Computed values

Formula, Symmetry, Functional, Density of states within about 0.4 eV of the Fermi level [states/eV per atom]
Pd₂GeSi, Pmn2₁, DFT (PBEsol), 0.294